Simulation summary

compound & space group & functional & formation energy per atom [eV atom⁻¹] \\
\hline
Bi2Ir2O7 & Imma & r²SCAN & -1.06 \\
Ag2ZnSiTe4 & I-4 & HSE06+D3 & -0.20 \\
HfSnO4 & Pmmm & r²SCAN & -2.81 \\
Cu2InGaS4 & I-42m & r²SCAN & -0.67 \\
AlNb4V3O16 & Pmm2 & r²SCAN+U & -2.90 \\
BaCaMgWN4 & P2_1/c & r²SCAN & -1.14 \\
BiCoSe & P2_13 & r²SCAN+rVV10 & -0.16 \\
NaSbSe2 & P3112 & r²SCAN+rVV10 & -0.73 \\